With HSE06, we obtain for the N_O–Zn_Al center in corundum (Al₂O₃) (charge -1, spin 1/2, about C1 symmetry, nucleus: Zn with 5 O at 1.94 to 2.19 Å and 1 N at 2.20 Å, part of the defect, 2.2 Å from the atom with the most spin) (remark: the isotropic part lacks core polarization) a principal ⁶⁷Zn hyperfine value (smallest in size) of -2.57 MHz, a principal ⁶⁷Zn hyperfine value (middle in size) of -4.30 MHz and a principal ⁶⁷Zn hyperfine value (largest in size) of 13.1 MHz.

With r²SCAN, we obtain for a Zn atom (bonded to 4 O; 2.64 Å from the defect) at an O vacancy (charge +2; the missing O was bonded to 2 In and 1 Zn; nearest metals In at 2.1 Å, Zn at 2.2 Å, In at 2.3 Å, Zn at 2.6 Å and Zn at 3.2 Å) in amorphous indium-zinc oxide (1:2 In:Zn) (remark: not checked against measurements; a learned potential made the glass; without the cell's charged background, about 0.2 eV higher per unit of positive charge; with the core hole its sign may differ) an initial-state Zn 1s binding-energy shift (relative to its element's mean in the defect-free film) of 0.16 eV and an initial-state Zn 1s binding-energy shift (relative to the same atom without the defect) of 0.33 eV.

With r²SCAN, we obtain for substitutional N on an O site near the amorphous HfO₂/amorphous InGa₃Zn₂O₈ interface (5.5 Å into the amorphous HfO2 from interface 1, at a site bonded to 4 Hf) (remark: one site in one model; includes a wider rearrangement of the stack; not converged with the cell's size; the same calculation in HSE06 missed its lab check) a transition level above valence band of amorphous InGa3Zn2O8 (+5/+4) of 1.19 eV and a transition level above valence band of amorphous InGa3Zn2O8 (+4/+2) of 1.41 eV.

With rev-vdW-DF2, we obtain for SiH₂Cl on Si-terminated TaSi₂(10-12) with 11.8 preadsorbed Si atoms per nm² (1.53 nm² cell) (remark: this method missed its lab check on clean surfaces) a formation energy (against SiH4(g), HCl(g) and H2(g)) of -1.66 eV and a change in adsorption energy from the clean surface (positive if weaker) of 0.10 eV.

Calculations on the F_O–V_La center in A-type La₂O₃ (charge -3, spin 1/2, on the O site with 4 La at a mean 2.39 Å, about Cs symmetry, nucleus: La with 7 O at 2.37 to 2.80 Å, 3.86 Å from the atom with the most spin) with PBEsol on HSE06 geometries yield a net spin on the atom (in its Voronoi cell) of 0.075 electrons.

With r2SCAN+rVV10 on r2SCAN geometries, we obtain for cleavage through a sheet of Si on Mo sites in the (001) plane of MoSi2 [I4/mmm] (C11b structure, 2.44 Si per nm² or 1 per 4 primitive cells of the plane, neutral cell, cut between atomic planes 1.33 Å apart, with Si outermost on both sides) (remark: not checked against measurements) a change in the relaxed work of separation per Si atom (its segregation energy from the crystal to the new surface, negative if it embrittles) of -2.95 eV, a relative change in the relaxed work of separation (from the pure crystal's) of -21.0 % and a relaxed work of separation (both faces together) of 4.32 J/m².

With r²SCAN, we obtain for a Zn atom (bonded to 4 O; 3.13 Å from the defect) at an O vacancy holding one H (charge +1; as H on metal; the missing O was bonded to 3 In and 1 Zn; nearest metals In at 2.0 Å, Zn at 2.2 Å, In at 2.2 Å, In at 2.7 Å and Zn at 3.3 Å) in amorphous indium-zinc oxide (2:1 In:Zn) (remark: such values missed their lab check; a learned potential made the glass) a quadrupole coupling C_Q of ⁶⁷Zn of 25.5 MHz and a field-gradient asymmetry η of 0.41.

With PBEsol on HSE06 geometries, we obtain for the Ge_Al–O_N center in wurtzite AlN (charge +1, spin 1/2, about Cs symmetry, nucleus: Al with 1 O at 1.84 Å and 3 N at 1.86 to 1.89 Å, 3.3 Å from the atom with the most spin) (remark: this charge is never the stable one) a quadrupole coupling eQVzz/h of ²⁷Al of 10.0 MHz and a net spin on the atom (in its Voronoi cell) of 0.003 electrons.